compound & space group & system & method & remark & result \\
\hline
Al(SeO4)F & C2/c & - & r²SCAN & - & rms displacement along one axis at 0 K (Al) 0.045 Å; rms displacement along one axis at 0 K (Se) 0.033 Å; rms displacement along one axis at 0 K (O) 0.059 Å; rms displacement along one axis at 0 K (F) 0.056 Å \\
Ti2PdPt & Cmmm & - & r²SCAN & - & Neel temperature 143 K; mean field temperature 308 K; Curie Weiss temperature 240 K; fastest magnon speed 11 km/s \\
Mg3ZrCo8 & P3m1 & - & r2SCAN+SOC & - & orbital moments (spins along c, Zr) -0.020 μB; orbital moments (spins along a, Zr) -0.020 μB \\
RbTmO2 & R-3m & Rb-on-Tm antisite defect (Rb_{Tm}), growth conditions most conducive to defect formation & r2SCAN with HSE06 band edges & further charges may be stable & formation energy with Fermi level in mid gap 0.48 eV \\
BaPtGa3 & I4mm & - & r²SCAN & - & field gradient Vzz (Pt) -3.65 ×10²¹ V/m²; field gradient's asymmetry (Pt) 0.00 \\
alpha-YSF & P4/nmm & O on F's site, in the growth that favours it most & r2SCAN with HSE06 band edges & - & formation energy with Fermi level in mid gap 0.44 eV \\
La3Ir0.5Nb0.5O7 & Cmcm & disordered solid solution & r²SCAN & - & mixing energy -0.2 meV/atom; interaction parameter -0.008 eV per shared site; net spin moment 0.00 μB/atom \\
Ca2Ni3O8 & C2/m & hole-type charge carriers & HSE06+SOC & - & Seebeck coefficient at 300 K (doping 1e+18 per cm³) 679 μV/K; Seebeck coefficient at 300 K (doping 1e+19 per cm³) 481 μV/K; Seebeck coefficient at 300 K (doping 1e+20 per cm³) 284 μV/K; Seebeck coefficient at 300 K (doping 1e+21 per cm³) 95 μV/K \\
MnFeGa12 & Pm & - & r²SCAN & - & states at Fermi level 0.40 per eV per atom; unenhanced Sommerfeld coefficient 13.0 mJ/(mol K²) \\
zinc oxide & - & Zn-site C (C_{Zn}) & r2SCAN with HSE06 band edges & further charges may be stable & transition level above valence band (+2/+1) 2.40 eV; transition level below conduction band (+2/+1) 0.13 eV; transition level above valence band (+1/0) 2.49 eV \\
YHf3Ir2 & Pmc21 & - & r²SCAN & - & field gradient's asymmetry (Y) 0.40 \\
PuPd6Au & P4/mmm & - & r²SCAN & - & field gradient Vzz (Au) 1.13 ×10²¹ V/m²; field gradient's asymmetry (Au) 0.00; quadrupole coupling size (Au) 14.9 MHz; highest NQR line (Au) 7.46 MHz \\
Y3SbS & Cmcm & - & r2SCAN+rVV10 & - & field gradient's asymmetry (Sb) 0.29; field gradient Vzz (S) -2.45 ×10²¹ V/m²; field gradient's asymmetry (S) 0.82 \\
gallium niobate & C2/m & Nb-on-Ga antisite defect (Nb_{Ga}) & r2SCAN with HSE06 band edges & further charges may be stable & transition level above valence band (-1/-2) 4.86 eV; transition level below conduction band (-1/-2) 0.26 eV \\
FeCoPt3 & P21/m & - & r2SCAN+SOC & - & orbital moments (spins along b, Fe) 0.087 μB; orbital moments (spins along [1 0 0.61], Fe) 0.071 μB; orbital moments (spins along [1 0 0.61], Co) 0.051 μB \\
Sc3Cu4 & I4/mmm & - & r²SCAN & - & electrons outside the atoms per formula unit 0.17 \\